{"formula": "gaseous WHEt5", "case": "name: pentaethylhydridotungsten", "xc": "ωB97M-V//ωB97X-D3(BJ)", "tungsten 5d content of the orbital containing the added electron in the rearranged negative ion [%]": 86, "hydrogen 1s content of the orbital containing the added electron in the rearranged negative ion [%]": 9, "root-mean-square (RMS) radius of the attached electron's orbital in the structurally rearranged anion [Å]": 1.6}